r²SCAN, against HSE06's band edges gives a Mo substitutional on Hf in Hf7TiO16 [P-1] a donor CTL below the CB minimum of 1.91 eV and a depth of the defect's deepest level from the nearer band edge of 2.18 eV. a hydrogen-like model (on r²SCAN+rVV10's band mass) predicts that Cu in an interstitial position in MgHg2Te3 [Cc] (remark: a hydrogen-like estimate) has a donor CTL below the CB minimum of 0.01 eV and a depth of the defect's deepest level from the nearer band edge of 0.01 eV. r²SCAN, against HSE06's band edges predicts that Mn on Ag's site in Ag3Cu3P2S8 [P1] has a donor CTL below the CB minimum of 0.66 eV, an EA − EV of 2.12 eV and a depth of the defect's deepest level from the nearer band edge of 0.66 eV. r²SCAN, against HSE06's band edges gives interstitial H in LiScSe2 [R-3m] a donor CTL below the CB minimum of 0.73 eV, a depth of the defect's deepest level from the nearer band edge of 0.73 eV, an EA − EV of 1.27 eV and a ΔE_form(H_i, q = +1) at the VBM of 0.84 eV. r²SCAN, against HSE06's band edges predicts that Cl in an interstitial position in G-La2Si2O7 has a donor CTL below the CB minimum of 5.20 eV, a depth of the defect's deepest level from the nearer band edge of 1.85 eV and an EA − EV of 1.85 eV. r²SCAN, against HSE06's band edges predicts that Al in an interstitial position in Cu2CdGeSeS3 [Cm] has a donor CTL below the CB minimum of 0.24 eV, an EA − EV of 1.17 eV and a depth of the defect's deepest level from the nearer band edge of 0.57 eV. r²SCAN+rVV10, against HSE06's band edges gives a Fe substitutional on Si in SiSe2 [P21/c] a donor CTL below the CB minimum of 2.95 eV, an EA − EV of 1.22 eV, a depth of the defect's deepest level from the nearer band edge of 1.22 eV, a photon energy ħω_max at the maximum of the defect emission band of 1.72 eV and a classical capture barrier of 2.41 eV. a hydrogen-like model (on r²SCAN's band mass) predicts that Si in an interstitial position in Cd2Ta2O7 [Fd-3m] (remark: a hydrogen-like estimate) has a donor CTL below the CB minimum of 0.00 eV. r²SCAN, against HSE06's band edges gives interstitial C in BaSiO3 [R-3m] a donor CTL below the CB minimum of 2.28 eV, an EA − EV of 3.10 eV and a depth of the defect's deepest level from the nearer band edge of 2.28 eV. r²SCAN, against HSE06's band edges gives Zn in an interstitial position in Ca5Zr3F22 [P21212] a donor CTL below the CB minimum of 1.81 eV, an EA − EV of 6.86 eV and a depth of the defect's deepest level from the nearer band edge of 1.81 eV. r²SCAN, against HSE06's band edges gives Al on In's site in InGa3O6 [P-1] a donor CTL below the CB minimum of 2.96 eV and a depth of the defect's deepest level from the nearer band edge of 0.80 eV. r²SCAN, against HSE06's band edges gives a Mo substitutional on Zn in Zn3BeSe4 [P-43m] a donor CTL below the CB minimum of 0.93 eV, an EA − EV of 2.06 eV and a depth of the defect's deepest level from the nearer band edge of 0.93 eV. r²SCAN, against HSE06's band edges predicts that H in an interstitial position in GeS2 [I-42d] has a donor CTL below the CB minimum of 1.44 eV, a depth of the defect's deepest level from the nearer band edge of 1.44 eV, an EA − EV of 2.26 eV and a ΔE_form(H_i, q = +1) at the VBM of -0.44 eV. r²SCAN, against HSE06's band edges predicts that Pd in an interstitial position in rhombohedral perovskite BiAlO3 has a donor CTL below the CB minimum of 0.93 eV and a depth of the defect's deepest level from the nearer band edge of 1.28 eV. r²SCAN+rVV10, against HSE06's band edges gives Pb on Mg's site in MgIn2SnAs4 [I-42m] a donor CTL below the CB minimum of 0.01 eV, a depth of the defect's deepest level from the nearer band edge of 0.36 eV, a photon energy ħω_max at the maximum of the defect emission band of 0.41 eV and a classical capture barrier of 0.28 eV. a hydrogen-like model (on r²SCAN+rVV10's band mass) predicts that a B substitutional on Cd in Cd2ZnTe3 [Cc] (remark: a hydrogen-like estimate) has a donor CTL below the CB minimum of 0.01 eV and a depth of the defect's deepest level from the nearer band edge of 0.01 eV. a hydrogen-like model (on r²SCAN's band mass) predicts that Ga in an interstitial position in Ag2MgGeO4 [I-4] (remark: a hydrogen-like estimate) has a donor CTL below the CB minimum of 0.05 eV. r²SCAN, against HSE06's band edges predicts that Fe in an interstitial position in Sr3CaO4 [Pm-3m] has a donor CTL below the CB minimum of 0.61 eV, an EA − EV of 4.25 eV and a depth of the defect's deepest level from the nearer band edge of 2.16 eV. r²SCAN, against HSE06's band edges gives a Mg substitutional on Sb in La3Sb5O12 [I-43m] a donor CTL below the CB minimum of 3.08 eV and an EA − EV of 1.24 eV. r²SCAN, against HSE06's band edges gives Pt on B's site in zinc-blende BP [F-43m] a donor CTL below the CB minimum of 0.98 eV, an EA − EV of 1.63 eV and a depth of the defect's deepest level from the nearer band edge of 0.98 eV. r²SCAN, against HSE06's band edges gives H in an interstitial position in Bi3Ga5O12 [Ia-3d] a donor CTL below the CB minimum of 1.25 eV, a depth of the defect's deepest level from the nearer band edge of 1.25 eV, an EA − EV of 3.16 eV and a formation energy of interstitial H⁺ with the Fermi level at the valence band maximum (H2 gas reference) of -1.35 eV. r²SCAN, against HSE06's band edges predicts that a Sb substitutional on Zr in PbZrO3 [Pbam] has a donor CTL below the CB minimum of 1.00 eV, an EA − EV of 2.86 eV and a depth of the defect's deepest level from the nearer band edge of 1.00 eV. r²SCAN, against HSE06's band edges predicts that interstitial Ga in Mg4Nb2O9 [P-3c1] has a donor CTL below the CB minimum of 0.99 eV, an EA − EV of 4.42 eV and a depth of the defect's deepest level from the nearer band edge of 1.41 eV. r²SCAN, against HSE06's band edges predicts that an Al substitutional on Ge in Sr2GeO4 [Pna21] has a donor CTL below the CB minimum of 4.10 eV. a hydrogen-like model (on r²SCAN's band mass) predicts that Cu in an interstitial position in IrN2 [P21/c] (remark: a hydrogen-like estimate) has a donor CTL below the CB minimum of 0.07 eV and a depth of the defect's deepest level from the nearer band edge of 0.07 eV. a hydrogen-like model (on r²SCAN+rVV10's band mass) gives Al in an interstitial position in Ag2MgGeSe4 [I-4] (remark: a hydrogen-like estimate) a donor CTL below the CB minimum of 0.02 eV. r²SCAN, against HSE06's band edges predicts that a Pr substitutional on Ti in Zn2Ti3O8 [P63mc] has a donor CTL below the CB minimum of 3.04 eV, an EA − EV of 1.00 eV and a depth of the defect's deepest level from the nearer band edge of 1.00 eV. r²SCAN, against HSE06's band edges gives H in an interstitial position in Cd2GeAs4 [Pnma] a donor CTL below the CB minimum of 0.12 eV, a depth of the defect's deepest level from the nearer band edge of 0.12 eV, an EA − EV of 0.55 eV and a ΔE_form(H_i, q = +1) at the VBM of 1.25 eV. r²SCAN, against HSE06's band edges gives a Te substitutional on Zr in Zr3N4 [Pnma] a donor CTL below the CB minimum of 1.01 eV and a depth of the defect's deepest level from the nearer band edge of 0.97 eV. r²SCAN, against HSE06's band edges gives interstitial Al in dolomite-type SrSn(BO3)2 [R-3] a donor CTL below the CB minimum of 1.75 eV, an EA − EV of 4.02 eV and a depth of the defect's deepest level from the nearer band edge of 2.18 eV. r²SCAN, against HSE06's band edges predicts that H in an interstitial position in La3InO6 [Cmc21] has a donor CTL below the CB minimum of 1.09 eV, an EA − EV of 3.18 eV, a depth of the defect's deepest level from the nearer band edge of 1.09 eV and a formation energy of interstitial H⁺ with the Fermi level at the valence band maximum (H2 gas reference) of -1.99 eV. r²SCAN+rVV10, against HSE06's band edges predicts that a Ge substitutional on Se in Mg4ZnSe5 [R3m] has a donor CTL below the CB minimum of 1.89 eV, an EA − EV of 2.24 eV and a depth of the defect's deepest level from the nearer band edge of 1.16 eV.